First-principles data

- Nd2MoTe4O14 (space group P-1): r2SCAN shifted to the HSE06 gap refractive index at 589 nm (at 16° from b) 2.02, refractive index at 589 nm (at 33° from c) 2.06, refractive index at 589 nm (at 15° from a) 2.12
- Ag3FrS2 (space group P-3m1, trigonal): r2SCAN+rVV10 shifted to the HSE06 gap refractive index at 589 nm (across c) 2.41, refractive index at 589 nm (along c) 2.24
- Br8Mg2NaRb3 (space group P-3m1, trigonal): r2SCAN+rVV10 shifted to the HSE06 gap refractive index at 589 nm (across c) 1.67, refractive index at 589 nm (along c) 1.69
- C16H48Si8 (space group P-1, triclinic): r2SCAN+rVV10 shifted to the HSE06 gap refractive index at 589 nm (at 30° from b) 1.74, refractive index at 589 nm (at 11° from a) 1.75, refractive index at 589 nm (at 38° from c) 1.81
- Li2MnSe4U (space group P2/m, monoclinic): r2SCAN shifted to the HSE06 gap refractive index at 589 nm (at 35° from c) 2.70, refractive index at 589 nm (at 16° from a) 3.26, refractive index at 589 nm (along b) 3.35
- BiTe2 (space group C2/m, monoclinic): r2SCAN shifted to the HSE06 gap + spin-orbit coupling refractive index at 589 nm (at 5° from a) 4.14, refractive index at 589 nm (along b) 3.90, refractive index at 589 nm (nearly perpendicular to the ab plane) 4.64
- F5GaPd (space group Immm, orthorhombic): r2SCAN shifted to the HSE06 gap refractive index at 589 nm (along a) 1.67, refractive index at 589 nm (along b) 1.53, refractive index at 589 nm (along c) 1.58
- Cl9K3Mn2Sr (space group P-3m1, trigonal): r2SCAN+U+rVV10 shifted to the HSE06 gap refractive index at 589 nm (across c) 1.69, refractive index at 589 nm (along c) 1.70
- BrH2O2Y (space group P21/m, monoclinic): r2SCAN+rVV10 shifted to the HSE06 gap refractive index at 589 nm (nearly perpendicular to the bc plane) 1.86, refractive index at 589 nm (along b) 1.93, refractive index at 589 nm (at 4° from c) 1.95
- CeClRbS2 (space group P21/m, monoclinic): r2SCAN+rVV10 shifted to the HSE06 gap refractive index at 589 nm (at 10° from c) 2.13, refractive index at 589 nm (at 18° from a) 2.34, refractive index at 589 nm (along b) 2.70
- Fe3O24P6V2W (space group R3, rhombohedral): r2SCAN+U shifted to the HSE06 gap refractive index at 589 nm (across c) 1.76, refractive index at 589 nm (along c) 1.14
- BiHgInS4 (space group Imma): r2SCAN+rVV10 shifted to the HSE06 gap refractive index at 589 nm (along a) 3.52, refractive index at 589 nm (along b) 3.33, refractive index at 589 nm (along c) 3.42
- Fr3NaO8 (space group I-42m, tetragonal): r2SCAN shifted to the HSE06 gap refractive index at 589 nm (across c) 1.60, refractive index at 589 nm (along c) 1.63
- La2O9Ti3 (space group P63/m, hexagonal): r2SCAN shifted to the HSE06 gap refractive index at 589 nm (across c) 1.94, refractive index at 589 nm (along c) 2.03
- C16H22O10Pb2 (space group P-1, triclinic): r2SCAN+rVV10 shifted to the HSE06 gap refractive index at 589 nm (at 47° from b) 1.66, refractive index at 589 nm (at 27° from a) 1.80, refractive index at 589 nm (at 34° from c) 1.81
- KNpSe3Zn (space group Cmcm, orthorhombic): r2SCAN+rVV10 shifted to the HSE06 gap refractive index at 589 nm (along a) 2.96, refractive index at 589 nm (along b) 2.37, refractive index at 589 nm (along c) 2.62